Simulation summary

compound  space group  system  method  result
Ir2Pt2Ni3Al7  P4/mmm  -  PBEsol  softest optical mode frequency at q = 0 (negative if unstable) 44.07 cm-1
YTa7O19  P-6c2  +0.5% biaxial strain in the (0001) plane  r²SCAN  softest optical mode frequency at q = 0 (negative if unstable) 41.65 cm-1; mean high-frequency relative permittivity 5.062; polarization-averaged long-wavelength refractive index 2.250; refractive index difference n_e − n_o 0.052
Cd4PbSSe4  R3m, #160  -  MACE-MPA-0 (machine-learned potential)  softest optical mode frequency at q = 0 (negative if unstable) -40.98 cm-1
ZnPt2  P63/mmc, #194  -  PBEsol  softest optical mode frequency at q = 0 (negative if unstable) -57.03 cm-1